Simulation summary

formula	system	method	remark	Hf 4f7/2 binding energy (referenced to the vacuum level of the adsorbate-free surface, calibrated to one measured line) [eV]
hydroxylated monoclinic HfO2 (001) facet with 7.6 μ-OH groups per nm²	surface Hf atom (bonded to 6 O, and to F of the adsorbate; 1.1 Å below the adsorbate-free surface's top heavy atom) beside reacted ClF3 (split into ClF2 (on Hf and O) and F (on Hf)), coverage 0.95 × 10¹⁴ cm⁻²	PBEsol ΔSCF on r2SCAN+rVV10 geometries	its lab check passed, but had no case like this; its calibration, in a metal, may not carry over; other products may be lower; less sure for a transition metal in a compound	21.63